In experiments on GaN (P63mc), the electron affinity is 4.11 eV.
Task: estimate the BLYP result for the (110) surface of zinc-blende GaN (F-43m) (11.3 Å film).
Answer: electron affinity (EA) 4.15 eV

Q: What does PBE give for the (111) surface of cubic strontium difluoride (16.6 Å film)?
A: The electron affinity (EA) is 1.25 eV.

Experimentally, PbSe (Fm-3m) has an electron affinity of 4.2 eV.
Task: estimate the PW91 result for the (001) surface of clausthalite (lead monoselenide) (15.3 Å film).
Answer: electron affinity (EA) 3.84 eV

When PbS (Fm-3m) is measured, the electron affinity is 4.6 eV (300 K).
Q: What does HSE06 give for the (110) surface of B1 lead sulphide (12.5 Å film)?
A: The electron affinity (EA) is 3.27 eV.

Task: estimate the r2SCAN result for the (11-20) surface of ordered GaP0.4As0.6 (R3m) (4.0 Å film).
Answer: electron affinity (EA) 3.65 eV

Task: estimate the LDA result for the (11-20) surface of 2H-aluminum monophosphide (3.9 Å film).
Answer: electron affinity (EA) 3.78 eV

Q: What does HSE06@PBE give for a thin film exposing the (110) face of silicon(IV) sulfide (about 10 Å thick, with Te for the outermost S)?
A: The electron affinity (EA) is 3.85 eV.

Experiment gives SnO2 (P42/mnm) an electron affinity of 4.3 eV.
Task: estimate the HSE06@PBE result for the (001) surface of alpha-PbO2-type tin(IV) oxide (10.6 Å film).
Answer: electron affinity (EA) 6.80 eV

Q: What does LDA give for a two-dimensional (2D) nanosheet of AgBr4Sb (P2/m) (2 layers)?
A: The electron affinity (EA) is 4.98 eV.

Q: What does r2SCAN+D4 give for the (100) surface of Mg3H2Cl4 (I4/mmm) (14.6 Å film)?
A: The electron affinity (EA) is 3.24 eV.

In the lab, WO3 (P21/c) shows an electron affinity of 6.4 eV.
Q: What does PBE give for the (100) surface of tetragonal tungstic oxide (P4/ncc) (5.3 Å film)?
A: The electron affinity (EA) is 5.91 eV.

Q: What does rev-vdW-DF2 give for a two-dimensional (2D) nanosheet of Bi2GeTe4 (R3m) (1 layer) (remark: doubtful)?
A: The electron affinity (EA) is 5.20 eV.

Task: estimate the PBEsol result for the (100) surface of LaO8Si2Ta (I-4m2) (6.9 Å film).
Answer: electron affinity (EA) 4.07 eV

Task: estimate the r2SCAN+rVV10 result for a two-dimensional (2D) nanosheet of ordered GeSe1.5S0.5.
Answer: electron affinity (EA) 5.95 eV

Task: estimate the LDA result for a two-dimensional (2D) nanosheet of gallium monoselenide.
Answer: electron affinity (EA) 4.19 eV

Task: estimate the HSE06@PBE result for a sheet of 3R-WS2 (R3m) (2 layers) (remark: doubtful).
Answer: electron affinity (EA) 3.51 eV